Calculations on an O atom (bonded to 1 H at 0.99 Å and 2 Al at 1.79 to 1.83 Å; bonded to the added H; 3.7 Å into the amorphous Al2O3 from the interface) at interstitial H (charge +1; 4.5 Å into the amorphous Al2O3 from the interface) in a stack of a-Al₂O₃/(2̄01) β-Ga₂O₃ heterostructure with PBEsol ΔSCF on HSE06 geometries (remark: atoms' shifts narrowly missed their lab check; one small model of the interface; the glass has partly ordered; includes a wider rearrangement of the stack) yield a core-level O 1s binding-energy shift (relative to the same atom without the defect) of 1.31 eV, an initial-state part of the O 1s shift (relative to the same atom without the defect) of 0.97 eV and a final-state (screening) part of the O 1s shift (relative to the same atom without the defect) of 0.34 eV.
Calculations on an O atom (bonded to 4 Hf at 2.10 to 2.33 Å; 2.4 Å from the defect's centre; 4.1 Å into the monoclinic HfO2(010) from the electrode's outer plane) at H on O's site (1.8 Å into the monoclinic HfO2(010) from the electrode's outer plane) in a stack of m-HfO₂(010) between Mo(110) electrodes with PBEsol ΔSCF on r2SCAN geometries (remark: atoms' shifts narrowly missed their lab check; one small model of the interface; atoms move off their sites) yield a core-level O 1s binding-energy shift (relative to the same atom without the defect) of -0.12 eV, an initial-state part of the O 1s shift (relative to the same atom without the defect) of -0.11 eV and a final-state (screening) part of the O 1s shift (relative to the same atom without the defect) of -0.01 eV.
With PBEsol ΔSCF on HSE06 geometries, we obtain for an O atom (bonded to 2 Si at 1.62 to 1.63 Å with an angle of 146°; 4.3 Å from the defect's centre; 3.6 Å into the amorphous SiO2 from the interface) at an O vacancy (charge +2; 6.2 Å into the amorphous SiO2 from the interface) in a stack of monoclinic HfO₂(001)/amorphous SiO₂ stack (remark: atoms' shifts narrowly missed their lab check; one small model of the interface; includes a wider rearrangement of the stack; atoms move off their sites; includes this model's interface dipole; not converged with the cell's size) a core-level O 1s binding-energy shift (relative to the mean line inside the monoclinic HfO2 without the defect) of 2.18 eV and an initial-state part of the O 1s shift (relative to the mean line inside the monoclinic HfO2 without the defect) of 0.70 eV.
With HSE06 ΔSCF, we obtain for an O atom (bonded to 2 Ga at 1.81 to 1.82 Å with an angle of 151°; 1.9 Å from the defect's centre; 3.9 Å into the amorphous InGaZnO4 from the interface) at a Ga vacancy with added 2 H (charge -1; 2.4 Å into the amorphous InGaZnO4 from the interface) in a stack of a-SiO₂/a-InGaZnO₄ stack (remark: atoms' shifts narrowly missed their lab check; one small model of the interface; includes a wider rearrangement of the stack; atoms move off their sites) a core-level O 1s binding-energy shift (relative to the mean line inside the amorphous InGaZnO4 without the defect) of -0.21 eV.
With PBEsol ΔSCF on r2SCAN geometries, we obtain for a vacancy of O next to interstitial H in α-quartz GeO2 in P3121 (charge -1, atom: O with 2 Ge at 1.73 to 1.83 Å, 2.8 Å from the defect) (remark: such values missed their lab check) a core-level O 1s binding-energy shift (relative to the perfect crystal) of -1.31 eV.
Calculations on an O atom (bonded to 3 Ge at 1.84 to 2.00 Å; 5.1 Å from the defect's centre; 1.9 Å into the amorphous GeO2 from the interface) at an O vacancy (charge 0; 4.9 Å into the amorphous GeO2 from the interface) in a stack of GeO₂ on (001) germanium with HSE06 ΔSCF (remark: atoms' shifts narrowly missed their lab check; one small model of the interface; atoms move off their sites; not converged with the cell's size) yield a core-level O 1s binding-energy shift (relative to the same atom without the defect) of 1.54 eV.
Calculations on an O atom (in C3H9O4Si; bonded to C and Si; accepting an H bond from O) of the adsorbed product of the step O-SiHMe(OEt)* + O3 → O-SiH(OEt)(OOOMe)* (earlier: SiHMe(OEt)2 binds at O-H and loses OEt as EtOH) on SiO₂(101) (α-cristobalite, single SiOH: 4.9 nm⁻²) (surface coverage 0.61 nm⁻²) with PBEsol ΔSCF on r2SCAN+rVV10 geometries (remark: not checked against measurements; the product may have lower forms) yield a core-level O 1s binding-energy shift (relative to O bonded to C and Si in gaseous SiHMe(OEt)2) of 0.50 eV.
With r2SCAN ΔSCF, we obtain for Zn at the In position adjacent to Si at the In position (Zn_In–Si_In) in bixbyite diindium trioxide in Ia3̄ (charge 0, on the In site with 6 O at 2.13 to 2.23 Å, atom: O with 1 Si at 1.65 Å and 2 In at 2.33 Å, 1.7 Å from the defect) (remark: such values missed their lab check) a core-level O 1s binding-energy shift (relative to the perfect crystal) of 0.15 eV, an initial-state part of the O 1s shift (relative to the perfect crystal) of -0.34 eV and a final-state (screening) part of the O 1s shift (relative to the perfect crystal) of 0.49 eV.
Calculations on an O atom (in C11H19O2Ti; bonded to H and Ti, and to Ti of the surface) of the adsorbed product of the step O-Ti(C5Me5)(OMe)2* + H2O → O-Ti(C5Me5)(OH)(OMe)* + MeOH (earlier: Ti(C5Me5)(OMe)3 binds at O-H and loses OMe as MeOH) on hydroxylated anatase TiO2(001), with 4.7 terminal OH per nm² (coverage 0.78 per nm²) with HSE06 ΔSCF on r2SCAN+rVV10 geometries (remark: not checked against measurements; the real surface's full reconstruction is left out; the product may have lower forms) yield a core-level O 1s binding-energy shift (relative to O bonded to 2 H in gaseous H2O) of -2.26 eV.
Calculations on an O atom (neighbours Ga at 1.88 Å (which has 3 O), Zn at 1.93 Å (4 O), In at 2.14 Å (6 O); 2.49 Å from the defect) at an O vacancy holding one H (charge -1; as H on metal; the missing O was bonded to 2 In and 2 Ga; nearest metals Ga at 1.6 Å, In at 2.1 Å, Ga at 2.2 Å, In at 2.8 Å and Zn at 3.4 Å) in amorphous indium gallium zinc oxide with an atomic ratio of In:Ga:Zn = 3:2:1 with HSE06 ΔSCF on r2SCAN geometries (remark: not checked against measurements; a learned potential made the glass; it may ionize in a larger cell; metals trap two of the electrons, and in HSE06 such forms are almost never as stable as charge +1; without the cell's charged background, about 0.2 eV higher per unit of positive charge) yield a core-level O 1s binding-energy shift (relative to its element's mean in the defect-free film) of -0.60 eV.
Calculations on an O atom (neighbours Zn at 1.83 Å (which has 4 O), Zn at 1.86 Å (4 O), Zn at 1.91 Å (4 O); 2.74 Å from the defect) at an O vacancy (charge +2; the missing O was bonded to 1 Ga and 2 Zn; nearest metals Ga at 2.4 Å, Zn at 2.7 Å, Zn at 2.7 Å, Zn at 2.7 Å and Zn at 2.8 Å) in Ga-Zn-O in the amorphous phase (Ga:Zn at. ratio 1:5) with r2SCAN ΔSCF (remark: not checked against measurements; a learned potential made the glass; without the cell's charged background, about 0.2 eV higher per unit of positive charge) yield a core-level O 1s binding-energy shift (relative to its element's mean in the defect-free film) of -0.65 eV.
With HSE06 ΔSCF, we obtain for an O atom (bonded to 1 H at 1.00 Å, 1 Ga at 1.90 Å and 1 Zn at 1.95 Å; bonded to the added H; 1.5 Å into the amorphous InGaZnO4 from the interface) at an O vacancy with added 2 H (charge +2; 1.7 Å into the amorphous InGaZnO4 from the interface) in a stack of amorphous Al2O3 on amorphous InGaZnO4 (remark: atoms' shifts narrowly missed their lab check; one small model of the interface) a core-level O 1s binding-energy shift (relative to the mean line inside the amorphous InGaZnO4 without the defect) of 2.07 eV.